DFT results

(001)-oriented BCuS2 surface in P2_1, CuS-terminated, with B beneath, from the bulk band edges by HSE06 → ionization potential 5.93 eV
(001)-oriented triclinic rubidium niobate surface, terminated by a half layer of Rb, with Rb and O beneath, from the bulk band edges by r²SCAN → ionization potential 4.42 eV
jadeite (NaAlSi2O6) in C2/c, (11-1) surface, ending in NaO over SiO, from the bulk band edges by HSE06 → ionization potential 8.44 eV
(010)-oriented BaO6Te2 surface in Cmcm, Ba-terminated, with O and 4 O beneath, from the bulk band edges by r²SCAN → ionization potential 3.32 eV
(001)-oriented AlI4Tl surface in P2_1/c, I-terminated, with I and TlAl beneath, from the bulk band edges by HSE06 → ionization potential 7.11 eV
(110)-oriented Ba2O5Sc2 surface in Pbam, O-terminated, with BaSc beneath, from the bulk band edges by r²SCAN → ionization potential 4.43 eV
(10-10)-oriented Mn2Na14O9 surface in P-3, Na2MnO2-terminated, with NaO beneath, from the bulk band edges by HSE06 → ionization potential 3.35 eV
(110)-oriented B3LaMgO7 surface in Cmme, terminated by a half layer of BO, with O beneath, from the bulk band edges by r²SCAN → ionization potential 8.08 eV
(001)-oriented CaFe4O6 surface in Cmcm, CaO-terminated, with O beneath, from the bulk band edges by HSE06 → ionization potential 3.07 eV
(110)-oriented GeO3Sn surface in P2_1/c, Sn-terminated, with 2 O beneath, from the bulk band edges by r2SCAN+rVV10 → ionization potential 5.05 eV
(100)-oriented Ag2HgS2Se2Sn surface in C2, Ag-terminated, with Se beneath, from the bulk band edges by r2SCAN+rVV10 → ionization potential 5.27 eV
CrAsS4 in C2/m, (31-3) surface, ending in S (out of CrAsS4) over CrAsS3 (out of CrAsS4) and CrAsS4, from the bulk band edges by HSE06 → ionization potential 6.20 eV